clean Mo(110) surface after addition of 1.2 Br/nm², recoil ejection of Br from the surface, kick along the outward normal to the Br atom, which has 3 Br-Mo bonds to the surface and is outermost, 0.84 nm² cell at 0 K; r2SCAN molecular dynamics (remark: this method missed its lab check on differences between elements' cohesive energies); threshold recoil energy: 4.23 eV; ratio of the threshold recoil energy to the frozen-atom removal energy: 1.03
amorphous oxide of In and Ga in the atomic ratio 2:1, In atom (bonded to 5 O at 2.05 to 2.27 Å), defect-free, quenched sample 8; DFT (r2SCAN) (remark: such values missed their lab check, which had only other elements; a learned potential made the glass); quadrupole coupling C_Q of ¹¹⁵In: -187 MHz; field-gradient asymmetry η: 0.89
hydrogen interstitial in a-In₂O₃, 180-atom sample no. 3; HSE06 (relaxed in HSE06) + transition-state theory with r2SCAN prefactors (remark: a learned potential made the glass; the activation energy is too high, to judge by measurements); log10 of the diffusivity's Arrhenius prefactor in cm²/s (charge +1, 100 to 400 °C): -1.8
Ta-doped Σ5 (001) twist grain boundary in fcc Cu, one solute atom per 0.64 nm²; RPBE (remark: only its sign in r2SCAN was checked against measurements); Rice-Wang change in the work of separation per solute atom (negative if embrittling) (solute at its most stable site on either fracture surface): 0.20 eV
polar orthorhombic (Pca21) ZrO2 with Y on 6.25% of the cation sites and Cl on 3.12% of the anion sites, stress-free, one quasi-random Zr30Y2O62Cl2 cell, uniform polarization reversal with oxygen crossing the cation planes, through Pbcm; HSE06 on r2SCAN+rVV10 geometries; computed band gap (at the transition state): 5.3 eV
3C-SiC (F4̄3m), complex formed by a B-on-C substitution and a B-on-Si substitution, 3C polytype, charge 0, C3v symmetry, local vibrational mode: the only one, mostly of atoms other than the defect's B and B, 2-fold degenerate, in a phonon gap; RPBE at r2SCAN's lattice (remark: its lab check passed, but had no case like this); harmonic wavenumber: 667 cm-1
bare Ru(0001), ordered monolayer of the carboxylic acid C7H5F9O2 (R-COOH → RCOO* + ½ H2, R = 1H,1H,2H,2H-perfluorohexyl), 2.65 molecules per nm², 1 per cell; optB88-vdW on rev-vdW-DF2 geometries (remark: not checked against measurements); reaction energy per molecule (from the uncoated surface and the gas, negative if favourable): -1.99 eV
AlCl adsorbed on the Cl-precovered (5.9 nm⁻²), Al/Rh-terminated RhAl(110) surface, 1.01 nm² cell; optB88-vdW//rev-vdW-DF2 (remark: the same calculation in rev-vdW-DF2 missed its lab check on clean surfaces; an adsorbed state may be short-lived); adsorption energy (negative if bound): -2.41 eV; change in adsorption energy from the clean surface (positive if weaker): 0.55 eV